First-principles data

Crystal	Symmetry	System	Theory	Remark	Conduction-band effective mass [m_e]	experiment
ZnHfTa2O8	P2	-	PBE	-	1.46	-
ordered SnS0.5Se0.5	Pmn2_1	uniaxial strain ε = -0.5% along [001]	rev-vdW-DF2	doubtful	0.23	-
ordered CsCl0.25Br0.75	Cmmm	-0.5% (001) biaxial strain	PBE+D4	-	0.33	-
ordered CuIn0.25Ga0.75O2	P-3m1	-2% (10-10) biaxial strain	PBEsol	-	0.57	-
ordered Si0.5Ge0.5	R3m	-0.5% (11-20) biaxial strain	r2SCAN	doubtful	0.28	-
ordered SnPtS3.5Se0.5	Cm	uniaxial strain ε = -3% along [100]	r2SCAN+D3(BJ)	-	0.49	-
CSiO4	F-43m	-	PBEsol	-	0.63	-
lead tin titanium oxide Pb2SnTiO6	P4/mmm	-	PBE	doubtful	0.76	-
yttrium gallium aluminum nitride YGaAl4N6	Cm	at the lattice parameters of ScGaAl4N6	revPBE	-	0.30	-
4H-zinc monosulfide	P6_3mc	+0.75% (0001) biaxial strain	PBEsol	-	0.17	unstrained ZnS (phase not stated): electron mass = 0.28 m_e (at Γ)
LaLuY2O6	Pm	-	LAK	-	1.21	-
TiZr2O6	P-3m1	-	PBE	-	1.86	-
ordered Ga0.5Al0.5N	P3m1	-	PBE+D3(BJ)	-	0.24	-
carbon (C)	Fd-3m	-1% (001) biaxial strain	GFN1-xTB (tight binding)	-	0.37	unstrained C (diamond, Fd-3m): electron mass = 0.386 m_e (single crystal, conductivity, time-resolved cyclotron resonance)
ordered Hf0.25Zr0.5Ti0.25O2	Cm	-	PW91	-	1.04	-
lead hafnium titanium oxide Pb3HfTi2O9	Cmmm	-	r2SCAN	doubtful	0.78	-
YNiSb	F-43m	-	PBE	doubtful: the gap is so narrow that the bands may be inverted	0.74	-
zirconium platinum sulfide ZrPtS4	P2/m	-	PBEsol	-	0.40	-
cadmium zinc niobium sulfide CdZnNb2S7	C2	(001)-plane biaxial strain: +1.5%, cell clamped out of plane	PBEsol	doubtful	1.24	-
GaAlBN3	P-3m1	-	LDA	-	0.86	-
defect chalcopyrite mercury selenogallate	-	-	PBE+D3(BJ)	-	0.11	-
ordered W0.5Mo0.5S0.75Se1.25	Pm	-	PBE+D3(BJ)	doubtful	0.60	-
Bi3InSeTe5	Cm	-	r2SCAN	-	0.27	-
potassium tin telluride K4SnTe4	P-43m	-	PBE	doubtful	0.45	-